First-principles data

When InGaP2 (space group Cm) is calculated with MACE-MPA-0 (machine-learned potential), the volume per atom is 23.8 Å³/atom.